Calculated properties

Within MACE-MPA-0 (machine-learned potential), the (101̄0) surface of intermetallic Hf₃Co₂Zn₃ in P6̄2m (11.6 Å thick layer) is found to have an E_surf of 2.1 J m⁻².